[r²SCAN] PtAg3Zn4, (110) film, about 8 Å thick, with Au for the outermost Ag (remark: doubtful): electronic density of states near the Fermi level (within about 0.2 eV) = 0.292 states/eV per atom
[HSE] ordered BeSe0.5Te0.5(110) surface (I-42d), slab thickness = 7.6 Å: calculated lowest direct bandgap = 3.398 eV
[optB88-vdW] SnAu3Ag(110) surface (C2/c), slab thickness = 9.1 Å: electronic density of states near the Fermi level (within about 0.2 eV) = 0.260 states/eV per atom
[optB88-vdW] WTa2Hf2C5 (R-3m): electronic density of states near the Fermi level (within about 0.4 eV) = 0.282 states/eV per atom
[PET-OMAD-S (machine-learned potential)] ScBN2(001) surface (C2/m), slab thickness = 4.9 Å: E_surf = 0.54 J m-2
[r²SCAN] Fe7Co2 (P-3m1): electronic density of states near the Fermi level (within about 0.4 eV) = 0.506 states/eV per atom, spin polarization P close to the Fermi level = -44.07 %, largest local magnetic moment (spin contribution) = 2.894 μB
[HSE03] GdPdSb, (10-10) film, about 8 Å thick, with Au for the outermost Pd: calculated Eg = 0.00 eV
[AM05] CdZnSiO4 (Cm), Au substituting for Zn (3-fold site), 1 in 4 (remark: doubtful: it includes the strain energy of another functional's geometry): energy of substitution = 4.29 eV
[rigid-ion Morse (force field)] Sr3CaZn4O8 (Pm): polycrystalline transverse sound velocity = 2.836 km/s, θD from elastic constants = 396.2 K
[rVV10] TiHfSe3Te (Pm), neutral missing selenium atom (v_Se) (site 2 of 3), supercell of 24 atoms: electronic density of states near the Fermi level (within about 0.4 eV) = 0.532 states/eV per atom
[BEEF-vdW] Nb3Si5C8 (P3m1) (remark: doubtful: it includes the strain energy of another functional's geometry): ΔEf = 0.03 eV atom⁻¹
[r2SCAN+SOC] Al2GaCa2 (C2/m): electronic density of states near the Fermi level (within about 0.4 eV) = 0.414 states/eV per atom